Q: What does r2SCAN-D4//ωB97X-D3(BJ) give for the gas-phase bond fission of SiHClBrI yielding SiHClBr + I (remark: not checked against measurements)?
A: The 0 K bond dissociation energy is 2.99 eV.

Q: What does HSE06 (partly with r2SCAN force constants) + T-matrix and Boltzmann transport give for the point defect Sn<sub>In</sub> in ZnInGaO<sub>4</sub> in R3m (ordered host, defect charge +1, defect density 1E20/cm³, carrier scattering of phonons omitted, direction-averaged) (remark: the same calculation in r2SCAN missed its lab check on dopants that give free carriers; the defect's scattering is probably a little low; the real, disordered material conducts heat much less well; probably a little high, from the phonon mesh)?
A: The lattice thermal conductivity reduction at room temperature is 2.7 % and the additional thermal resistivity at room temperature is 1.1 m K/kW.

Q: What does scalar-relativistic Hartree-Fock give for an isolated pair of neutral Sr and I atoms (lowest electronic state found, spin-unrestricted) (remark: unlike r2SCAN's)?
A: The number of unpaired electrons (n<sub>α</sub> − n<sub>β</sub>) at r = 0.6 Å is 3.

Task: estimate the LAK on r2SCAN geometries result for a Ga atom (with a share of the trapped electrons; neighbours O at 1.90, 1.93, 1.93 and 2.11 Å; nearest metal Zn at 2.52 Å; 1.67 Å from the defect) at an O vacancy (charge 0; the missing O was bonded to 1 In, 1 Ga and 2 Zn; nearest metals Zn at 1.5 Å, Ga at 1.7 Å, In at 1.9 Å, Zn at 2.6 Å and Zn at 3.6 Å) in amorphous phase of In-Ga-Zn-O with 2:1:2 cation stoichiometry (remark: such values missed their lab check; a learned potential made the glass).
Answer: C_Q(⁷¹Ga) 11.3 MHz and η (EFG) 0.70

Task: estimate the optB88-vdW//rev-vdW-DF2 result for Mo(NH<sub>2</sub>)(OH)*-to-Mo(H<sub>2</sub>O)(NH)* conversion on Mo/N-terminated beta-Mo<sub>2</sub>N(001) (remark: the same calculation in rev-vdW-DF2 missed its lab check; the program warned about an electronic state).
Answer: intrinsic activation energy of the surface step, from the adsorbed reactant 2.12 eV

Q: What does HSE06 on r2SCAN+rVV10 geometries give for Pca2₁ ZrO<sub>2</sub> with 6.25% Sc on cation sites, compensated by vacancies on 1.56% of O sites (uniform cation-plane-crossing switching path through Pbcm (oxygen crosses), (001) film, ε<sub>biax</sub> = -2%, one quasirandom Zr<sub>30</sub>Sc<sub>2</sub>O<sub>63</sub> cell) (remark: the band's highest image may be no saddle)?
A: The calculated E<sub>g</sub> (at the transition state) is 4.6 eV.

Q: What does PBE0-D3(BJ)/SMD//B3LYP-D4 give for the aqueous cleavage of the Si-O bond of SiF3-OSiH3 (a cluster model of SiO2) by H2F3⁻ (3 further explicit waters, etchant at 1 mol/L, associative path) (remark: this method missed its lab check; in ωB97M-V/SMD it lies below a neighboring minimum, so is no barrier from that side)?
A: The ΔG‡ for H transfer via TS3 measured from the separated reactants at 25 °C is -25.6 kJ mol⁻¹.

Q: What does ωB97M-V/SMD//B3LYP-D4 give for Sc–N bond cleavage in Sc(OH)<sub>2</sub>(H<sub>2</sub>O)-NHSc(OH)<sub>2</sub>(H<sub>2</sub>O) (a cluster model of ScN) by HF together with H<sub>3</sub>O⁺ in aqueous solution (3 extra explicit H2O, [preassociated etchant] = 1 M, via initial coordination of the entering group to the metal) (remark: this method missed its lab check; rough, as its top isn't a saddle; the metal has fewer neighbors than in many solids, so may react far more easily than its film; the metal may hold too few waters; ωB97M-V's barriers on metals are below measured ones; forms with a further bridge, which can be much lower, were left out)?
A: The gas-phase electronic term ΔE‡_gas of the Gibbs energy of activation at 25 °C is 93.9 kJ mol⁻¹, the implicit solvation term in ΔG‡ (25 °C) is -26.4 kJ mol⁻¹, the ZPE correction to the activation free energy at 25 °C is -0.7 kJ mol⁻¹, the thermal enthalpy contribution to the Gibbs free energy of activation at 25 °C is -1.6 kJ mol⁻¹ and the entropic contribution (−TΔS‡) to the Gibbs free energy of activation at 25 °C is 3.1 kJ mol⁻¹.

Task: estimate the r2SCAN result for GaAs in F-43m (under uniaxial strain perpendicular to (100), in-plane lattice parameters fixed).
Answer: elastic strain energy per atom under a tensile strain of 1.2% 1.2 meV/atom, elastic strain energy per atom under a tensile strain of 3% 7.3 meV/atom, elastic strain energy per atom under a tensile strain of 6% 28.3 meV/atom, elastic strain energy per atom under a tensile strain of 9% 61.9 meV/atom, elastic strain energy per atom under a tensile strain of 12% 106.8 meV/atom and elastic strain energy per atom under a tensile strain of 15% 161.9 meV/atom

Q: What does r2SCAN give for heavily In-doped ZnO (P6₃mc) at a doping level of 8.8×10²⁰ cm⁻³ (2.08% of Zn replaced) (periodic dopants in charge state q = 0, undoped lattice parameters from r2SCAN, w/o SOC) (remark: not checked against measurements)?
A: The shift of the valence band maximum on doping, referenced to the host atomic cores is -0.015 eV, the unfolded spectral weight of the valence band maximum is 96 %, the In share of the VB edge is 0.1 %, the energy shift of the bottom of the conduction band on doping, with the cores of the host atoms lined up is -0.114 eV, the CBM spectral weight is 98 % and the In contribution to the conduction band minimum is 5.0 %.

Task: estimate the optB88-vdW//rev-vdW-DF2 result for CH<sub>2</sub>C* dissociation into CH<sub>2</sub>* and C* on the Ni/Si-terminated NiSi(111) surface (remark: the same calculation in rev-vdW-DF2 missed its lab check; the saddle has no imaginary mode on a rigid slab).
Answer: intrinsic activation energy of the surface step, from the adsorbed reactant 2.25 eV

Task: estimate the scalar-relativistic Hartree-Fock result for an isolated neutral Te–Os atom pair (most stable electronic state found, E = 0 for the dissociated atoms) (remark: not checked against measurements; lacks spin-orbit coupling, which matters here).
Answer: interaction potential at an internuclear distance of 1.2 Å 136.8 eV, interaction potential at an internuclear distance of 1.3 Å 91.17 eV, interaction potential at an internuclear distance of 1.4 Å 60.65 eV, interaction potential at an internuclear distance of 1.5 Å 39.68 eV, interaction potential at an internuclear distance of 1.6 Å 25.75 eV and interaction potential at an internuclear distance of 1.8 Å 9.811 eV

Task: estimate the ωB97M-V//ωB97X-D3(BJ) result for e + NiHI → H + NiI+ + 2e (dissociative ionization, gas phase) (remark: not checked against measurements; a ground state's spin is unsure).
Answer: thermodynamic threshold (T = 0 K) 10.71 eV

Q: What does rev-vdW-DF2 give for In(EtCp) adsorbed on bare Cu(111) (molecular adsorbate, areal density 1.14 nm⁻²) (remark: the same calculation in r2SCAN+rVV10 missed its lab check)?
A: The adsorption energy E<sub>ads</sub> (negative = exothermic) is -1.33 eV.

Task: estimate the HSE06 on r2SCAN geometries result for an O atom (bonded to 2 In and 1 Ga at 1.87 to 2.31 Å) in amorphous phase of In-Ga-Zn-O with 10:1:1 cation stoichiometry (defect-free, melt-quenched sample 4) (remark: such values missed their lab check; a learned potential made the glass).
Answer: oxygen-17 quadrupolar coupling C_Q 5.23 MHz

Q: What does r2SCAN give for Si at the (11-23)[1-100] symmetric tilt grain boundary in hcp Ru (one solute atom per 0.83 nm²) (remark: not checked against measurements; the host has moments that may be an artifact)?
A: The solute segregation energy at the fracture surface, lowest-energy site of both surfaces, relative to a substitutional site in bulk Ru (negative means attraction to the surface) is -1.90 eV.

Q: What does r2SCAN give for Nb<sub>2</sub>Be<sub>17</sub> in R-3m (crystal structure from r2SCAN)?
A: The ρ₀λ product along a (constant mean free path approximation) is 15.7 ×10⁻¹⁶ Ω m², the ρ₀λ product along c (constant mean free path approximation) is 14.1 ×10⁻¹⁶ Ω m² and the ρ×λ figure of merit (constant mean free path, from the isotropic average of the conductivity tensor) is 15.1 ×10⁻¹⁶ Ω m².

Q: What does r2SCAN on r2SCAN+rVV10 geometries give for a C atom (in C6H17HfN2Se; bonded to 3 H and C; one of 2 alike) of the adsorbed product of the step O-Hf(NEtMe)3* + H2Se → O-Hf(NEtMe)2(SeH)* + HNEtMe (earlier: Hf(NEtMe)4 binds at O-H and loses NEtMe as HNEtMe) on α-cristobalite SiO<sub>2</sub>(101) surface with 4.9 single silanol groups per nm² (surface coverage 0.61 nm⁻²) (remark: the product may have lower forms)?
A: The atoms-in-molecules (AIM) charge on C in the ground state is -0.01 e, the final-state Bader charge of C, including the core-hole charge is -1.06 e, the core-hole-induced increase in the adsorbate's Bader electron count (overestimates CT) is 0.05 and the max–min spread in initial-state C 1s chemical shifts among like atoms is 0.14 eV.

Q: What does ωB97M-V/SMD//B3LYP-D4 with no outer waters give for the aqueous species Co(C<sub>2</sub>H<sub>2</sub>N<sub>3</sub>)(H<sub>2</sub>O)<sub>5</sub>⁺ (octahedral, quartet, ligand bound by 1 ring N; ligand, in any protonation state: 1,2,3-triazole)?
A: The IAO partial charge of Co is 1.41 e, the intrinsic atomic orbital charge on the 1,2,3-triazole ligand is -0.74 e, the IAO charge per coordinated H2O (avg.) is 0.07 e, the most positive H atomic charge (IAO) is 0.435 e and the integrated spin density on Co is 2.79.

Task: estimate the rev-vdW-DF2 result for the reaction N2* → 2 N* on Al-terminated γ-TiAl(110) (remark: this method missed its lab check).
Answer: intrinsic activation energy of the surface step, from the adsorbed reactant 0.34 eV and TS energy vs. gas-phase reactant -0.90 eV

Task: estimate the ωB97M-V//ωB97X-D3(BJ) result for the reaction P(SH)(g) + e⁻ → P⁻(g) + SH(g) (remark: not checked against measurements; a ground state's spin is unsure).
Answer: thermodynamic threshold (T = 0 K) 2.01 eV

As measured, Ca (Fm-3m) has a = 5.58 Å.
Q: What does r2SCAN give for fcc Ca?
A: The length of lattice vector a is 5.567 angstrom.

Task: estimate the PBEsol result for Si-substituted Pca2₁ Hf<sub>0.5</sub>Zr<sub>0.5</sub>O<sub>2</sub>, 3.12% of cation sites (0 GPa, one Zr<sub>16</sub>Hf<sub>15</sub>SiO<sub>64</sub> quasirandom supercell, spatially uniform +P to −P switching, tetragonal pathway) (remark: not checked against measurements).
Answer: activation barrier for ferroelectric switching 28.9 meV per formula unit, ΔE(reversed − initial), same dopant site occupancy -1.0 meV per formula unit and c-axis spontaneous polarization, half the polarization change on switching 50.7 μC cm⁻²

Q: What does B2GP-PLYP-D3(BJ)//ωB97X-D3(BJ) give for gaseous Mo(C6H6)(CO)2 (name: (benzene)dicarbonylmolybdenum)?
A: The singlet-to-triplet electronic energy change is 0.58 eV.

Task: estimate the r2SCAN with HSE06 band edges result for the point defect Ti<sub>Y</sub> in YAG (Y<sub>3</sub>Al<sub>5</sub>O<sub>12</sub>) (remark: less sure for a partly filled d or f shell; the host's gap may be too narrow; this method missed its lab check).
Answer: (+/0) charge transition level above the VBM 3.30 eV, (+/0) charge transition level below the CBM 2.95 eV, (0/-) charge transition level above the VBM 5.01 eV and (0/-) charge transition level below the CBM 1.24 eV

Task: estimate the PBEsol ΔSCF on r2SCAN+rVV10 geometries result for a surface N atom (bonded to 2 Si, and to Si of the adsorbate; 0.1 Å below the adsorbate-free surface's top heavy atom) beside reacted SiMe3(NMe2) (split into C4H11NSi (on N and Si), H (on N) and CH3 (on Si)) on bare β-Si3N4(0001) (coverage 0.67 per nm²) (remark: its lab check passed, but had no case like this; the surface is metastable, as it has a lower form; other products may be lower).
Answer: N 1s BE (vs. E<sub>vac</sub> of the adsorbate-free surface, one-point calibration to experiment) 403.56 eV and N 1s BE shift from the substrate signal 0.75 eV

Q: What does r2SCAN give for an Rh atom inserted into amorphous Ni<sub>55</sub>W<sub>45</sub> (starting positions at the largest voids, after relaxation, mean over sites) (remark: this method missed its lab check; a learned potential made the glass; other atoms move most in some hops; some hops don't start from their lowest state; single hops understate the barrier to diffusion)?
A: The E<sub>m</sub> of the easiest single hop is 2.10 eV.

Q: What does rev-vdW-DF2//r2SCAN+rVV10 give for the reaction [C6H6N]* + GaMe3 → Me* + [C6H6N]GaMe2 (GaMe3 = trimethylgallium) at a full inhibitor layer of aniline (bound by aniline + OH* → C6H6N* + H2O; 4.5 per nm²) on amorphous Al2O3 with 7.2 OH per nm² (1.11 nm² cell) (remark: not checked against measurements; from a constrained structure, not a true saddle; one patch of a glass that a learned potential made; the slab has a lower form)?
A: The apparent activation energy relative to the separated reactants is 2.10 eV and the E<sub>TS</sub> − E<sub>IS</sub>, with the adsorbed state as initial state (IS) is 2.45 eV.

Q: What does B3LYP-D4/C-PCM give for the first transition state in the aqueous cleavage of the Si-C bond of Si(OH)F2-CH3 (a cluster model of a low-k organosilicate) by HF (3 further explicit waters, etchant at 1 mol/L, associative path; at this point: Si-F forms and 2 H transfers)?
A: The silicon–carbon separation along the bond to the leaving group is 1.849 angstrom, the abs(ν<sub>imag</sub>) is 232 1/cm, the interatomic distance r(Si-F) for the developing bond is 2.165 angstrom and the forming bond–leaving group bond angle is 83 degrees.

Q: What does optB88-vdW//r2SCAN+rVV10 give for MoCl5 adsorbed on a full inhibitor layer of trimethylamine (bound by NMe3 → C3H8N* + ½ H2; 3.4 per nm²) on W(110) (clean surface) (supercell area of 1.48 nm²) (remark: not checked against measurements)?
A: The non-dissociative adsorption energy (negative if bound) is -3.50 eV.

Q: What does harmonic transition-state theory on RPBE//rev-vdW-DF2 give for the reaction SiClI* → SiI* + Cl* on Si-terminated NiSi2(111)?
A: The log10(k<sub>1</sub>/s⁻¹), forward step, T = 200 °C is 10.4, the log10(k<sub>1</sub>/s⁻¹), forward step, T = 300 °C is 10.7, the log10(k<sub>1</sub>/s⁻¹), forward step, T = 400 °C is 11.0 and the log10 of the reverse rate constant in s⁻¹ at 300 °C, per site at unit coverages is 8.1.

Task: estimate the HSE06-D3//r2SCAN+rVV10 result for CH<sub>4</sub> adsorbed on monolayer WS<sub>2</sub> (freestanding) (molecular adsorbate, areal density 0.72 nm⁻²) (remark: not checked against measurements).
Answer: adsorption energy E<sub>ads</sub> (negative = exothermic) -0.18 eV